SnSiGe [Cm] by DFT (PBE) => minimum pair distance r_min (H atoms omitted) 2.428 Å